We ran PET-OMat-S (machine-learned potential) on ordered HfSi1.5Ge2.5 [R3m] and found that its E_form is 0.26 eV/atom.
When Hf2BiN [P6_3/mmc] is calculated with HSE06 hybrid DFT, the density of states within about 0.2 eV of the Fermi energy is 0.332 states/eV per atom, the G_VRH is 61.00 GPa, the polycrystalline Young's modulus (Hill) is 161.5 GPa, the elastic stiffness c11 is 211.1 GPa, the elastic stiffness c12 is 139.3 GPa and the elastic stiffness c13 is 103.5 GPa.
We ran MACE-MPA-0 (machine-learned potential) on LaCo2Ga [R-3m] (remark: doubtful: it relaxed to a cell whose proportions differ from the given one's by over 8%) and found that its E_form is -0.33 eV/atom.
We ran DFT-LDA on SnHfSi2O8 [P2/m] and found that its electron band mass is 0.55 mₑ.